Y4GeAs2 (I-42d)
functional: r²SCAN
principal EFG component Vzz at the As site: 8.05 ×10²¹ V/m²
η of the EFG at As: 0.11
unsigned quadrupole coupling constant (QCC) of As: 60.5 MHz
position of the highest-frequency peak in the arsenic NQR spectrum: 30.3 MHz

RbCoCr₂O₈ (P1̄)
functional: r²SCAN+U
ΔEf: -1.6 eV per atom

Ba2Pt2In (C2/c)
functional: r²SCAN
bare intraband plasma frequency ħω_p: 1.95 eV
lowest bare plasma energy over all polarisations: 1.58 eV
LSPR quality factor −ε′/ε″ (λ = 633 nm): 0.19
opaque-surface solar absorptance α_sol: 47 %
VLT (10 nm film): 35 %
average interband dielectric loss factor ε″ over the 800–2500 nm band: 33

C₄H₁₅N₉O₁₂ (P1̄)
functional: r²SCAN+rVV10
number of electrons in occupied 2p states per N atom: 2.8
centroid of the occupied N 2p PDOS (E_VBM = 0): -7.26 eV